[PBEsol] t-phase Hf0.75Zr0.25O2 (space group P42/nmc) with 3.12 cation% Ge, stress-free, one quasi-random Hf23Zr8GeO64 cell (remark: not checked against measurements): pseudocubic lattice parameter, shortest axis = 5.047 Å, second-longest pseudocubic lattice parameter = 5.048 Å, largest pseudocubic lattice parameter = 5.169 Å
[r2SCAN+rVV10] vacancy-compensated Mg-doped Pca2₁ HfO2, Mg on 6.25% of cation sites and vacancies on 3.12% of O sites, clamped to the polar phase's (001) plane at -2% biaxial strain, in its own lowest orientation, one quasi-random Hf30Mg2O62 cell (remark: not checked against measurements): pseudocubic lattice parameter, shortest axis = 4.923 Å, second-longest pseudocubic lattice parameter = 5.100 Å, largest pseudocubic lattice parameter = 5.235 Å
[r2SCAN+rVV10] HfO2 + 6.25 at.% Y + 6.25 at.% Nb (cation basis), orthorhombic Pbca, antipolar, clamped to the polar phase's (001) plane at +2% biaxial strain, in its own lowest orientation, one quasi-random Hf28Y2Nb2O64 cell (remark: not checked against measurements): pseudocubic lattice parameter, shortest axis = 4.927 Å, second-longest pseudocubic lattice parameter = 5.131 Å, largest pseudocubic lattice parameter = 5.345 Å
[PBEsol] Li-doped antipolar orthorhombic Pbca HfO2 with 6.25% Li on the cation sites and 4.69% charge-compensating O vacancies on the O sites, stress-free, one quasi-random Hf30Li2O61 cell (remark: not checked against measurements): pseudocubic lattice parameter, shortest axis = 4.978 Å, second-longest pseudocubic lattice parameter = 5.085 Å, largest pseudocubic lattice parameter = 5.203 Å
[r2SCAN] Pbcn-phase HfO2 with Gd substituting 6.25% of the cations, compensated by O vacancies at 1.56% of O sites, clamped to the polar phase's (001) plane at -3% biaxial strain, in its own lowest orientation, one quasi-random Hf30Gd2O63 cell (remark: not checked against measurements): pseudocubic lattice parameter, shortest axis = 4.898 Å, second-longest pseudocubic lattice parameter = 5.109 Å, largest pseudocubic lattice parameter = 5.798 Å
[LDA] monoclinic (P21/c) HfO2 with Mg on 3.12% of the cation sites and Nb on 6.25% of the cation sites, stress-free, one quasi-random Hf29Nb2MgO64 cell (remark: not checked against measurements): pseudocubic lattice parameter, shortest axis = 5.035 Å, second-longest pseudocubic lattice parameter = 5.130 Å, largest pseudocubic lattice parameter = 5.206 Å
[LDA] substoichiometric antipolar Pbca HfO2 missing 3.12% of its oxygen atoms, with the vacancies uncompensated, clamped to the polar phase's (001) plane at -2% biaxial strain, in its own lowest orientation, Hf32O62 cell (remark: not checked against measurements): pseudocubic lattice parameter, shortest axis = 4.874 Å, second-longest pseudocubic lattice parameter = 5.079 Å, largest pseudocubic lattice parameter = 5.176 Å
[PBEsol] monoclinic P21/c HfO2 co-doped with Y (3.12%) and V (3.12%) on the cation sublattice, stress-free, one quasi-random Hf30YVO64 cell (remark: not checked against measurements): pseudocubic lattice parameter, shortest axis = 5.095 Å, second-longest pseudocubic lattice parameter = 5.175 Å, largest pseudocubic lattice parameter = 5.271 Å
[LDA] Ga-doped antipolar orthorhombic Pbca ZrO2 with 6.25% Ga on the cation sites and 1.56% charge-compensating O vacancies on the O sites, clamped to the polar phase's (001) plane at +3% biaxial strain, in its own lowest orientation, one quasi-random Zr30Ga2O63 cell (remark: not checked against measurements): pseudocubic lattice parameter, shortest axis = 4.850 Å, second-longest pseudocubic lattice parameter = 5.157 Å, largest pseudocubic lattice parameter = 5.353 Å
[PBEsol] polar o-phase of ZrO2 (Pca2₁), clamped to the polar phase's (011) plane at -1% biaxial strain, in its own lowest orientation (remark: not checked against measurements): pseudocubic lattice parameter, shortest axis = 5.052 Å, second-longest pseudocubic lattice parameter = 5.065 Å, largest pseudocubic lattice parameter = 5.204 Å
[LDA] HfO2 + 3.12 at.% Mg + 3.12 at.% Mo (cation basis), orthorhombic Pbca, antipolar, stress-free, one quasi-random Hf30MgMoO64 cell (remark: not checked against measurements): pseudocubic lattice parameter, shortest axis = 4.941 Å, second-longest pseudocubic lattice parameter = 4.996 Å, largest pseudocubic lattice parameter = 5.166 Å
[PBEsol] Hf0.5Zr0.5O2 + 6.25 at.% Ce (cation basis), orthorhombic Pbca, antipolar, clamped to the polar phase's (001) plane at +3% biaxial strain, in its own lowest orientation, one quasi-random Hf15Zr15Ce2O64 cell (remark: not checked against measurements): pseudocubic lattice parameter, shortest axis = 4.910 Å, second-longest pseudocubic lattice parameter = 5.213 Å, largest pseudocubic lattice parameter = 5.418 Å
[r2SCAN+rVV10] tetragonal (P42/nmc) Hf0.5Zr0.5O2 with Mg on 3.12% of the cation sites and Ta on 6.25% of the cation sites, stress-free, one quasi-random Zr15Hf14Ta2MgO64 cell (remark: not checked against measurements; the tetragonal cell is distorted, and is tetragonal only on average): pseudocubic lattice parameter, shortest axis = 5.064 Å, second-longest pseudocubic lattice parameter = 5.065 Å, largest pseudocubic lattice parameter = 5.191 Å
[r2SCAN] Sn:Hf0.5Zr0.5O2 in the non-polar Pbcn phase, 6.25% Sn on cation sites, clamped to the polar phase's (111) plane at +2% biaxial strain, in its own lowest orientation, one quasi-random Hf15Zr15Sn2O64 cell (remark: not checked against measurements): pseudocubic lattice parameter, shortest axis = 5.026 Å, second-longest pseudocubic lattice parameter = 5.206 Å, largest pseudocubic lattice parameter = 5.570 Å
[HSE06] t-phase Hf0.5Zr0.5O2 (space group P42/nmc) with 6.25 cation% Sr and 12.5 cation% Nb, stress-free, one quasi-random Hf13Zr13Nb4Sr2O64 cell (remark: not checked against measurements; the tetragonal cell is distorted, and is tetragonal only on average): pseudocubic lattice parameter, shortest axis = 5.087 Å, second-longest pseudocubic lattice parameter = 5.112 Å, largest pseudocubic lattice parameter = 5.339 Å
[PBEsol] Ga-doped monoclinic Hf0.25Zr0.75O2 (P21/c) with Ga on 6.25% of cation sites and charge-compensating vacancies on 1.56% of O sites, stress-free, one quasi-random Zr23Hf7Ga2O63 cell (remark: not checked against measurements): pseudocubic lattice parameter, shortest axis = 5.122 Å, second-longest pseudocubic lattice parameter = 5.169 Å, largest pseudocubic lattice parameter = 5.300 Å
[LDA] vacancy-compensated La-doped Pca2₁ ZrO2, La on 12.5% of cation sites and vacancies on 3.12% of O sites, clamped to the polar phase's (001) plane at +2% biaxial strain, in its own lowest orientation, one quasi-random Zr28La4O62 cell (remark: not checked against measurements; the best-oriented polar phase is strongly distorted): pseudocubic lattice parameter, shortest axis = 5.039 Å, second-longest pseudocubic lattice parameter = 5.195 Å, largest pseudocubic lattice parameter = 5.308 Å
[r2SCAN+rVV10] HfO2 + 12.5 at.% Sc + 6.25 at.% W (cation basis), orthorhombic Pbca, antipolar, stress-free, one quasi-random Hf26Sc4W2O64 cell (remark: not checked against measurements): pseudocubic lattice parameter, shortest axis = 4.977 Å, second-longest pseudocubic lattice parameter = 5.036 Å, largest pseudocubic lattice parameter = 5.206 Å
[r2SCAN] monoclinic (P21/c) ZrO2 with N on 3.12% of the anion sites and Cl on 3.12% of the anion sites, stress-free, Zr32O60N2Cl2 cell (remark: not checked against measurements): pseudocubic lattice parameter, shortest axis = 5.191 Å, second-longest pseudocubic lattice parameter = 5.274 Å, largest pseudocubic lattice parameter = 5.327 Å
[LDA] t-phase ZrO2 (space group P42/nmc) with 6.25 cation% Y and 6.25 cation% V, stress-free, one quasi-random Zr28Y2V2O64 cell (remark: not checked against measurements): pseudocubic lattice parameter, shortest axis = 5.035 Å, second-longest pseudocubic lattice parameter = 5.085 Å, largest pseudocubic lattice parameter = 5.089 Å
[r2SCAN+rVV10] t-phase Hf0.5Zr0.5O2 (space group P42/nmc) with 12.5 cation% Ti, clamped to the polar phase's (001) plane at -2% biaxial strain, in its own lowest orientation, one quasi-random Hf14Zr14Ti4O64 cell (remark: not checked against measurements; the tetragonal cell is distorted, and is tetragonal only on average): pseudocubic lattice parameter, shortest axis = 4.896 Å, second-longest pseudocubic lattice parameter = 5.131 Å, largest pseudocubic lattice parameter = 5.275 Å
[LDA] Ca-doped antipolar orthorhombic Pbca Hf0.25Zr0.75O2 with 6.25% Ca on the cation sites and 3.12% charge-compensating O vacancies on the O sites, stress-free, one quasi-random Zr23Hf7Ca2O62 cell (remark: not checked against measurements): pseudocubic lattice parameter, shortest axis = 4.977 Å, second-longest pseudocubic lattice parameter = 5.062 Å, largest pseudocubic lattice parameter = 5.217 Å
[HSE06] V/N co-substituted tetragonal HfO2 of space group P42/nmc, with V on 12.5% of cation sites and N on 6.25% of anion sites, stress-free, one quasi-random Hf28V4O60N4 cell (remark: not checked against measurements; the tetragonal cell is distorted, and is tetragonal only on average): pseudocubic lattice parameter, shortest axis = 5.036 Å, second-longest pseudocubic lattice parameter = 5.040 Å, largest pseudocubic lattice parameter = 5.268 Å
[r2SCAN+rVV10] vacancy-compensated Ca-doped Pca2₁ Hf0.5Zr0.5O2, Ca on 6.25% of cation sites and vacancies on 3.12% of O sites, clamped to the polar phase's (001) plane at 0% biaxial strain, in its own lowest orientation, one quasi-random Hf15Zr15Ca2O62 cell (remark: not checked against measurements): pseudocubic lattice parameter, shortest axis = 5.045 Å, second-longest pseudocubic lattice parameter = 5.104 Å, largest pseudocubic lattice parameter = 5.257 Å
[r2SCAN] HfO2 + 6.25 at.% Sr + 12.5 at.% Ta (cation basis), orthorhombic Pbca, antipolar, stress-free, one quasi-random Hf26Ta4Sr2O64 cell (remark: not checked against measurements): pseudocubic lattice parameter, shortest axis = 5.025 Å, second-longest pseudocubic lattice parameter = 5.084 Å, largest pseudocubic lattice parameter = 5.246 Å
[r2SCAN+rVV10] monoclinic P21/c Hf0.5Zr0.5O2 co-doped with Ga (3.12%) and P (3.12%) on the cation sublattice, stress-free, one quasi-random Hf15Zr15GaPO64 cell (remark: not checked against measurements): pseudocubic lattice parameter, shortest axis = 5.125 Å, second-longest pseudocubic lattice parameter = 5.145 Å, largest pseudocubic lattice parameter = 5.344 Å
[r2SCAN+rVV10] antipolar orthorhombic (Pbca) ZrO2 with Be on 3.12% of the cation sites and compensating vacancies on 1.56% of the O sites, clamped to the polar phase's (001) plane at +2% biaxial strain, in its own lowest orientation, one quasi-random Zr31BeO63 cell (remark: not checked against measurements): pseudocubic lattice parameter, shortest axis = 4.942 Å, second-longest pseudocubic lattice parameter = 5.179 Å, largest pseudocubic lattice parameter = 5.375 Å